First-principles data

According to r2SCAN on HSE06 geometries, a defect pair of a substitutional N dopant and a substitutional Ge dopant (N_Si–Ge_Si) in silicon (charge 0, spin 1/2, about C3v symmetry, nucleus: N with 3 Si at 1.84 Å, part of the defect, 3.09 Å from the atom with the most spin) (remark: sensitive to the k-mesh) has a quadrupole coupling eQVzz/h of ¹⁴N of -2.95 MHz and a net spin on the atom (in its Voronoi cell) of 0.075 electrons.
At the ωB97M-V//ωB97X-D3(BJ) level, the gas-phase dissociation MoCp2H2⁻ → MoCpH2⁻ + Cp (remark: not checked against measurements; the double hybrid and the other functionals disagree; the ion is at best metastable) shows a dissociation energy at 0 K of 3.26 eV.